Computed values

Q: What does rev-vdW-DF2 give for one Nb atom filling a single Co vacancy 3.8 Å beneath the Si-terminated (111) facet of CoSi2 (Nb does not stay on-site when relaxed)?
A: The Nb height above the topmost atoms of the clean surface is -2.91 Å, the Nb offset from the lattice site is 0.87 Å, the nearest Nb–Si separation is 2.47 Å, the Nb Bader charge is 0.73 e and the maximum relaxation distance of any host atom is 1.15 Å.

Task: estimate the rev-vdW-DF2 result for an ordered monolayer of the thiol C12H10S (R-SH → RS* + ½ H2, R = biphenyl-4-yl) on bare (111)-oriented gold surface (coverage 3.92 molecules nm⁻², 2 per surface cell) (remark: not checked against measurements; without the metal adatoms that real thiolates bind; without the herringbone reconstruction).
Answer: SAM formation energy per molecule vs the unfunctionalized surface and gas-phase precursor (negative if exothermic) -1.17 eV and monolayer formation energy per unit area from the uncoated surface and the gas (negative if favourable) -4.6 eV/nm²

Task: estimate the optB88-vdW//rev-vdW-DF2 result for the elementary step Rh(CH2CHCH2)(CO)* → Rh(CH2CHCH2)* + CO* on Si-terminated RhSi(011) in the MnP structure (b < a < c setting) (remark: the same calculation in rev-vdW-DF2 missed its lab check; only an estimate, as no saddle converged).
Answer: activation energy from the adsorbed reactant 1.37 eV

Task: estimate the r2SCAN meta-GGA result for a Zn atom (neighbours O at 1.88, 1.90 and 2.01 Å; nearest metal Zn at 2.91 Å; 1.97 Å from the defect) at an O vacancy (charge +1; the missing O was bonded to 1 Ga and 2 Zn; nearest metals Ga at 1.8 Å, Zn at 1.9 Å, Zn at 2.0 Å, Zn at 3.2 Å and Ga at 3.2 Å) in a-GaZnO (Ga:Zn = 1:5) (remark: a learned potential made the glass; this form is never the stable one in HSE06).
Answer: atomic s spin population ρ_s in the PAW sphere 0.011 electrons, p component of the local spin magnetization in the PAW sphere 0.025 electrons and l = 2 spin population in the atom's PAW augmentation sphere 0.013 electrons

Task: estimate the ωB97M-V/C-PCM//B3LYP-D4 result for the Si-N cleavage reaction in the SiN_x wet etch by aqueous HF (model cluster Si(NH2)2F-NHSiH3) (6 additional explicit water molecules, 1 M etchant, associative mechanism) (remark: this method missed its lab check; probably overstates the barrier, as another protonated group would leave first; ωB97M-V's Si-N barriers are far below those from measured etch rates).
Answer: activation free energy at 25 °C (largest rise from the reactants or any earlier minimum) 57.8 kJ/mol and per-bond log10 TST rate (rate in s⁻¹) for 1 M etchant at T = 25 °C 2.7

Task: estimate the B3LYP-D4/C-PCM result for the aqueous cleavage of the Y-O bond of Y(OH)2(H2O)-OSi(OH)3 (a cluster model of a silicate of Y) by HF (3 further explicit waters, etchant at 1 mol/L, a path on which the metal first binds the new group) (remark: this method missed its lab check; the metal has fewer neighbors than in many solids, so may react far more easily than its film; the metal may hold too few waters; ωB97M-V's barriers on metals are below measured ones; forms with a further bridge, which can be much lower, were left out).
Answer: increase in Gibbs energy at 25 °C across the pair of points setting the barrier in ωB97M-V 41.4 kJ/mol

Task: estimate the HSE06 on r2SCAN geometries result for the nearest metal to an H on metal at an O vacancy holding one H (charge +1) in amorphous InGaZnO_x (In/Ga/Zn molar ratio 5/1/6) (remark: such values missed their lab check; a learned potential made the glass).
Answer: ⁷¹Ga nuclear quadrupole coupling constant C_Q (mean absolute value, 4 sites with Ga in that position) 15.6 MHz, minimum absolute ⁷¹Ga quadrupolar coupling constant C_Q among 4 sites where that atom is Ga 13.9 MHz, absolute ⁷¹Ga C_Q (highest of 4 sites where that metal is Ga) 17.5 MHz and std. dev. (1σ) of abs(C_Q) for ⁷¹Ga over 4 sites where the atom is Ga 1.6 MHz

Q: What does HSE06 hybrid DFT give for an Os-for-Si substitution in 4H-SiC (at a hexagonal (h) Si lattice site, total spin moment 0 μB in the 0 charge state and 1 μB in the -1 charge state) (remark: such values missed their lab check)?
A: The E_rel (q = 0, from the q = -1 geometry) is 0.27 eV, the S_HR in charge state 0, from the geometry of charge state -1 is 3.0, the effective phonon energy at charge 0, 0/-1 configuration coordinate is 77 meV, the E_rel (q = -1, from the q = 0 geometry) is 0.25 eV, the S_HR in charge state -1, from the geometry of charge state 0 is 2.9 and the effective phonon energy at charge -1, 0/-1 configuration coordinate is 75 meV.

Q: What does r2SCAN+rVV10 give for perovskite-phase LaScO3 ((110) epitaxial film at a biaxial misfit strain of 0%, P-1 phase) (remark: not checked against measurements)?
A: The ⟨La–X⟩ bond length is 2.518 Å, the shortest nearest-neighbour bond length at La sites is 2.383 Å, the effective coordination number of La is 6.6, the maximum atomic displacement of La relative to its ideal position is 0.24 Å, the ⟨Sc–X⟩ bond length is 2.097 Å and the shortest nearest-neighbour bond length at Sc sites is 2.089 Å.

Task: estimate the r2SCAN with HSE06 band edges result for Hf on C's site in C (space group Fd-3m) (with the pure elements as reservoirs) (remark: not converged with the cell's size; not checked against measurements).
Answer: formation energy (E_F = E_g/2) 13.15 eV and favored charge state for the Fermi level at the gap center 0.00 e

Task: estimate the r2SCAN meta-GGA result for ZrO2, tetragonal, S.G. P42/nmc, cation sites 9.38% Al and 9.38% V (zero external stress, random alloy modelled by one Zr26Al3V3O64 SQS) (remark: the same calculation in r2SCAN+rVV10 missed its lab check; the tetragonal cell is distorted, and is tetragonal only on average; the cell is held, and may deform if free; linear only in small fields).
Answer: mean static dielectric constant at fixed strain 34.5, smallest eigenvalue of the static ε_r tensor at zero strain change 19.7, median principal value of the static relative permittivity tensor, constant strain 39.2 and largest principal static dielectric constant at fixed strain 44.5

Task: estimate the harmonic transition-state theory on optB88-vdW//rev-vdW-DF2 result for the reaction N2* → 2 N* on Si-terminated HfSi(210) (axes b < c < a) (remark: the same calculation in rev-vdW-DF2 missed its lab check on barriers).
Answer: lg(k_fwd/s⁻¹) at 200 °C 3.9, lg(k_fwd/s⁻¹) at 300 °C 5.2, lg(k_fwd/s⁻¹) at 400 °C 6.1, log10 of the backward rate constant in site⁻¹ s⁻¹ at 300 °C and unit coverages -10.7 and log10 of the fraction of gas-phase collisions with the surface that lead to reaction at 300 °C -3.6

Q: What does r2SCAN with semicore states give for a Zn atom (bonded to 4 O at 1.91 to 2.03 Å) in amorphous InGaZnO_x (In/Ga/Zn molar ratio 2/1/3) (pristine structure from quench run 1) (remark: such values missed their lab check; a learned potential made the glass)?
A: The zinc-67 quadrupolar coupling C_Q is 24.7 MHz.

Task: estimate the RPBE//rev-vdW-DF2 result for *AlClI3 → *AlI3 + *Cl on the Al/Co-terminated CoAl(110) facet (remark: this method puts whole depositions too far uphill; an adsorbate has partly split).
Answer: reaction energy with each species adsorbed separately -0.89 eV

Task: estimate the r2SCAN ΔSCF on r2SCAN+rVV10 geometries result for a C atom (in C4H12HfN2; bonded to 3 H and N; C-N 1.46 Å) of the adsorbed product of the step Hf(NMe2)3* → Hf(NMe2)2* + NMe2* (earlier: Hf(NMe2)4 dissociates at its bond to NMe2) on clean wz-ZnO(10-10) surface (coverage 0.75 × 10¹⁴ cm⁻²) (remark: not checked against measurements; the product may have lower forms).
Answer: shift of the carbon 1s binding energy from that of carbon bonded to 3 H and one N in tetrakis(dimethylamino)hafnium vapour 0.17 eV, initial-state C 1s CLS vs C bonded to 3 H and N in Hf(NMe2)4(g) 1.44 eV and part of the C 1s core-level shift arising from screening of the core hole, referenced to C bonded to 3 H and N in tetrakis(dimethylamino)hafnium vapor -1.27 eV

Q: What does r2SCAN meta-GGA give for an O atom (bonded to 3 In and 1 Ga; 3.58 Å from the defect) at interstitial H (charge -1; as a hydroxyl; nearest metals Ga at 2.4 Å, In at 2.6 Å, In at 2.6 Å, Ga at 2.8 Å and In at 2.9 Å) in amorphous In-Ga oxide (In:Ga = 2:1) (remark: not checked against measurements; a learned potential made the glass; metals trap two of the electrons, and in HSE06 such forms are almost never as stable as charge +1; without the cell's charged background, about 0.2 eV higher per unit of positive charge; with the core hole its sign may differ)?
A: The ΔE_B(O 1s, initial state) with respect to the pristine-film O average is 0.19 eV and the initial-state contribution to the O 1s binding energy shift, referenced to the same atom with no defect present is 0.28 eV.